Calculated properties

crystal; space group; method; energy of a vacancy of O in a face [eV]
Sr4AgO6; #2; r2SCAN meta-GGA; 1.26